Simulation summary

LaY (P63/mmc) was studied in r²SCAN, where its ħω_p equals 2.90 eV, its rms Fermi velocity ⟨v_F²⟩^(1/2) equals 3.30 ×10⁵ m/s, its λ × ρ_0 equals 20.6 ×10⁻¹⁶ Ω m², its lowest plasma frequency ω_p equals 2.80 eV, its max. plasma freq. equals 2.95 eV and its ρλ along the most favorable axis equals 20.1 ×10⁻¹⁶ Ω m².